Crystal; Space group; Case; Theory; Result; measured
Fe4Co3NiSi16; P4/mmm; -; DFT (r2SCAN); "density 4.95 g/cm³; energy above competing phases 102 meV/atom; cohesive energy 4.92 eV/atom; states at Fermi level 0.55 per eV per atom"; -
trigonal TiAlNS2; P-3m1; -; r²SCAN+rVV10; "density 3.33 g/cm³; energy above competing phases 64 meV/atom; cohesive energy 5.44 eV/atom; states at Fermi level 0.07 per eV per atom"; -
monoclinic WZr2Se7; P21/m; -; r²SCAN+rVV10; "density 6.34 g/cm³; cohesive energy 5.00 eV/atom"; -
monoclinic Ag3LuBr6; P2/c; -; r²SCAN+rVV10; "density 5.89 g/cm³; energy above competing phases 13 meV/atom; cohesive energy 3.37 eV/atom"; -
hexagonal Bi9CaLi25; P63/mcm; -; r²SCAN+rVV10; "density 4.66 g/cm³; energy above competing phases 22 meV/atom; cohesive energy 2.50 eV/atom"; -
tetragonal Ta2B; I4/mcm; no spin; DFT (r2SCAN); "density 15.20 g/cm³; cohesive energy 7.95 eV/atom; states at Fermi level 0.439 per eV per atom"; Ta2B (tetragonal, I4/mcm): density 15.21 g/cm³ (theoretical density from lattice)
rhombohedral Al2VLa; R-3m; -; DFT (r2SCAN); "density 4.80 g/cm³; energy above competing phases 82 meV/atom; cohesive energy 4.31 eV/atom; states at Fermi level 0.61 per eV per atom"; -
orthorhombic BiAgCa; Pnma; -; r²SCAN+rVV10; "density 7.57 g/cm³; cohesive energy 3.28 eV/atom; states at Fermi level 0.004 per eV per atom"; -
triclinic MoMg2Se3; P-1; -; r²SCAN+rVV10; "density 5.19 g/cm³; energy above competing phases 29 meV/atom; cohesive energy 4.10 eV/atom"; -
trigonal AlBe2CN; P3m1; -; DFT (r2SCAN); "density 3.16 g/cm³; energy above competing phases 195 meV/atom; cohesive energy 5.35 eV/atom"; -
orthorhombic Mn2CsSbBr2; P222; -; DFT (r2SCAN); "density 4.31 g/cm³; energy above competing phases 79 meV/atom; cohesive energy 3.08 eV/atom"; -
orthorhombic LiBC7; Pnma; -; BEEF-vdW; "density 2.03 g/cm³; energy above competing phases 63 meV/atom"; -
trigonal Ti2GeO5; P-3; -; r²SCAN+U; "density 3.99 g/cm³; energy above competing phases 92 meV/atom"; -
tetragonal Mo2O3; P4/mbm; -; DFT (r2SCAN); "density 5.95 g/cm³; energy above competing phases 131 meV/atom; cohesive energy 5.72 eV/atom; states at Fermi level 0.16 per eV per atom"; -
tetragonal ZnNi5Mn2Ba2Ge2As2; I4/mmm; -; DFT (r2SCAN); "density 6.61 g/cm³; energy above competing phases 84 meV/atom; cohesive energy 4.01 eV/atom; states at Fermi level 0.59 per eV per atom"; -
orthorhombic NiSO4; Pnma; -; r²SCAN+U; "density 3.89 g/cm³; energy above competing phases 8 meV/atom"; NiSO4 (orthorhombic (I), Cmcm): density 4.01 g/cm³ (X-ray density, X-ray diffraction)
orthorhombic Au4SrS3; Pnma; -; DFT (r2SCAN); "density 8.68 g/cm³; energy above competing phases 37 meV/atom; cohesive energy 3.71 eV/atom"; -
orthorhombic AcSbS3; Pna21; -; r²SCAN+rVV10; "density 5.88 g/cm³; energy above competing phases -18 meV/atom; cohesive energy 4.63 eV/atom"; -
tetragonal Ga2Mn3Li2Te8; P-4; -; DFT (r2SCAN); "density 4.79 g/cm³; energy above competing phases 95 meV/atom; cohesive energy 2.99 eV/atom; states at Fermi level 0.39 per eV per atom"; -
monoclinic Ti2PtTe4; C2/m; -; r²SCAN+rVV10; "density 7.24 g/cm³; energy above competing phases 34 meV/atom; cohesive energy 4.48 eV/atom; states at Fermi level 0.41 per eV per atom"; -
orthorhombic Y2Ge3N4; Pma2; -; DFT (r2SCAN); "density 5.63 g/cm³; energy above competing phases 134 meV/atom; cohesive energy 5.14 eV/atom; states at Fermi level 0.01 per eV per atom"; -
Cu2TiO4; P1; -; DFT (r2SCAN); "density 5.57 g/cm³; energy above competing phases 62 meV/atom; cohesive energy 5.21 eV/atom"; -
InReS3; P-1; -; r²SCAN+rVV10; "density 6.06 g/cm³; energy above competing phases 152 meV/atom; cohesive energy 4.51 eV/atom"; -
orthorhombic Ru2ZrO6; Pmn21; -; DFT (r2SCAN); "density 6.38 g/cm³; energy above competing phases 49 meV/atom; cohesive energy 5.92 eV/atom; states at Fermi level 0.25 per eV per atom"; -